Computed values

With DFT-r2SCAN, we obtain for monoclinic Ti3O5 [C2/m] a density ρ of 4.28 g/cm³ and an electronic DOS g(EF) of 0.253 per eV per atom. Experiment gives Ti3O5 (C2/m) a density of 4.24 g/cm³ (298 K).